Q: What does r2SCAN+rVV10 give for Kr (P63/mmc) (at 8 GPa)?
A: The hole mass (harmonic mean over directions) is 1.056 m_e.

Q: What does r²SCAN give for RbKMg₂BiSb (Amm2) (remark: doubtful)?
A: The hole mass (harmonic mean over directions) is 0.494 m_e.

Task: estimate the GGA-PBEsol result for FeSbTe (P2₁/c).
Answer: hole mass (harmonic mean over directions) 0.693 m_e

Q: What does HSE12s give for Al₃N₂P (Cmc2₁) (remark: doubtful)?
A: The hole mass (harmonic mean over directions) is 0.966 m_e.

Task: estimate the GGA-PBEsol result for MgHg₂ZnTe₄ (P4̄m2) (under uniaxial strain of -1% in the [001] direction).
Answer: hole mass (harmonic mean over directions) 0.090 m_e, energy relative to the unstrained cell 0.256 meV/atom and uniaxial stress, positive in tension -0.249 GPa

Q: What does GGA-PBEsol give for magnesium tantalate (C2/m) (remark: doubtful)?
A: The hole mass (harmonic mean over directions) is 2.921 m_e.

Q: What does HSE06+D3 give for C₄H₁₀ (P2₁/c) (under biaxial strain of -2.4% in the (001) plane) (remark: doubtful: two programs disagree under rVV10)?
A: The hole mass (harmonic mean over directions) is 2.939 m_e.

Task: estimate the rev-vdW-DF2 result for mercuric oxide (P3₂21) (under uniaxial strain of +2% in the [112̄0] direction) (remark: doubtful).
Answer: hole mass (harmonic mean over directions) 1.625 m_e

Task: estimate the rVV10 result for Ge3H12AlN (R3m).
Answer: hole mass (harmonic mean over directions) 1.587 m_e, elastic constant C11 16.62 GPa, elastic constant C12 9.39 GPa, elastic constant C13 7.75 GPa and elastic constant C33 24.58 GPa

Task: estimate the r2SCAN+D3(BJ) result for Mg₃Y₂LuN₃O₃ (C2/m) (remark: doubtful).
Answer: hole mass (harmonic mean over directions) 0.344 m_e

Task: estimate the r2SCAN+D3(BJ) result for germanium tetraiodide (I4̄2m) (pressure: 6 GPa) (remark: doubtful).
Answer: hole mass (harmonic mean over directions) 0.415 m_e

Task: estimate the WC result for SnSi₅C₆ (R3).
Answer: hole mass (harmonic mean over directions) 0.648 m_e

Q: What does r²SCAN give for PbCd₃SeTe₃ (Pmm2) (+1% biaxial (001) strain at constant perpendicular cell length) (remark: doubtful)?
A: The hole mass (harmonic mean over directions) is 0.898 m_e.

Task: estimate the r²SCAN result for Na₂SiMoN₄ (I4̄) (under biaxial strain of +3% in the (001) plane) (remark: doubtful).
Answer: hole mass (harmonic mean over directions) 1.732 m_e

Task: estimate the vdW-DF-cx result for K2NiF4-type strontium orthostannate (I4/mmm) (pressure: 3 GPa).
Answer: hole mass (harmonic mean over directions) 1.323 m_e

Task: estimate the mBEEF result for C₁₀H₈N₂O₂S (P1̄) (remark: doubtful).
Answer: hole mass (harmonic mean over directions) 3.424 m_e

Task: estimate the DFT-LDA result for C₆H₈O₄ (P1) (pressure: 4 GPa) (remark: doubtful).
Answer: hole mass (harmonic mean over directions) 4.195 m_e

Task: estimate the r²SCAN result for In₄Al₂P₃As₃ (P3m1).
Answer: hole mass (harmonic mean over directions) 0.181 m_e, shear modulus (Hill average) 35.50 GPa, Young's modulus (Hill average) 90.82 GPa, elastic constant C11 122.5 GPa and elastic constant C12 44.54 GPa

Q: What does GGA-PBEsol give for paraelectric lithium niobate (R3̄c)?
A: The hole mass (harmonic mean over directions) is 1.761 m_e.

Task: estimate the r²SCAN result for NaCaLuH₆ (P6̄).
Answer: hole mass (harmonic mean over directions) 1.601 m_e

Task: estimate the HSE result for Ag₂SbGaTe₄ (C2) (remark: doubtful).
Answer: hole mass (harmonic mean over directions) 0.510 m_e

Task: estimate the r²SCAN result for pyrite platinum pernitride (under uniaxial strain of +0.5% in the [001] direction) (remark: doubtful).
Answer: hole mass (harmonic mean over directions) 0.262 m_e

Q: What does r²SCAN give for Sr₄PBiSe (I4mm)?
A: The hole mass (harmonic mean over directions) is 0.479 m_e.

Task: estimate the GGA-PBEsol result for BaAg₂GeS₃Se (P2₁).
Answer: hole mass (harmonic mean over directions) 0.424 m_e

Task: estimate the TASK result for Ba₃As₂O₈ (R3̄m) (in the Ba₃Nb₂O₈ lattice).
Answer: hole mass (harmonic mean over directions) 2.877 m_e

Q: What does GGA-PBEsol give for Pt2ZrTeSe5 (Cm)?
A: The hole mass (harmonic mean over directions) is 0.686 m_e.

Q: What does SCAN give for Ga5Al3TeSe7 (P3m1) (-1.5% biaxial strain in the (0001) plane)?
A: The hole mass (harmonic mean over directions) is 0.258 m_e.

Task: estimate the vdW-DF-cx result for RuBi₄Br₂ (I4/m) (under biaxial strain of +2% in the (110) plane) (remark: doubtful: the cells may differ in a second way, such as a distortion that only some of them made, so their differences needn't come from the stated change).
Answer: hole mass (harmonic mean over directions) 2.995 m_e

Task: estimate the r²SCAN result for K₂CdGeSe₃S (Cmc2₁) (remark: doubtful).
Answer: hole mass (harmonic mean over directions) 0.920 m_e

Task: estimate the AM05 result for PbCu₃InS₄ (Ama2).
Answer: hole mass (harmonic mean over directions) 0.593 m_e

Task: estimate the rMS-RPBEl result for Mg₂CdI₆ (C2/m) (remark: doubtful).
Answer: hole mass (harmonic mean over directions) 0.799 m_e

Task: estimate the DFT-LDA result for Y₂TeO₆ (I4̄2m) (remark: doubtful).
Answer: hole mass (harmonic mean over directions) 1.717 m_e